Simulation summary

orthorhombic CaGeCS (Pmm2, No. 25) was studied in GGA-PBEsol (remark: doubtful: the gap is so narrow that the bands may be inverted), where its hole effective mass (harmonic mean over directions) equals 1.633 m0.

Within LDA, monoclinic TiZrO$_4$ (P2$_1$, No. 4) (uniaxially strained by -3% along [010]) is found to have an a-axis lattice constant of 4.980 angstrom, a unit cell dimension b of 4.879 angstrom, a lattice constant c of 5.144 angstrom, a D$_{calc}$ of 5.474 g cm⁻³, an average nearest-neighbor distance of 1.961 angstrom and a smallest first-neighbour distance of zirconium of 2.018 angstrom. When unstrained TiZrO4 (orthorhombic, Pbcn) is measured, the density is 5.15 g/cm³ (theoretical density from unit cell).

rhombohedral ZrAl$_2$SrO$_6$ (R32, No. 155) was studied in rigid-ion Morse (force field) (remark: without LO-TO splitting), where its highest optical phonon frequency at Γ equals 903 cm^-1.

Within PW91, TaTiN2 (P-6) is found to have a DOS within ~0.4 eV of E$_F$ of 0.362 states/eV per atom.

Within GGA-PBEsol, monoclinic SnTi$_2$Pb$_3$O$_9$ (Pm, No. 6) (+0.75% (001) biaxial strain) is found to have a hole effective mass (harmonic mean over directions) of 0.579 m0, an E$_{strained}$ − E$_{unstrained}$ of 0.885 meV per atom and an average in-plane stress (σ$_{xx}$ + σ$_{yy}$)/2 (tensile > 0) of 1.715 GPa.

Within SevenNet-l3i5+D3(BJ) (machine-learned potential), BaSrTi2O6 (Amm2) (+2.4% biaxial strain in the (001) plane) (remark: without LO-TO splitting) is found to have a highest optical phonon frequency at Γ of 633 cm^-1.

rhombohedral ZrLi$_7$O$_6$ (R3, No. 146) was studied in SevenNet-0 (machine-learned potential), where its heat of formation equals -2.10 eV per atom.

Within GFN1-xTB (tight binding), tetragonal Al$_2$Ga$_3$P$_5$ (I$\bar{4}$m2, No. 119) is found to have a volume per atom of 22.0 Å3/atom.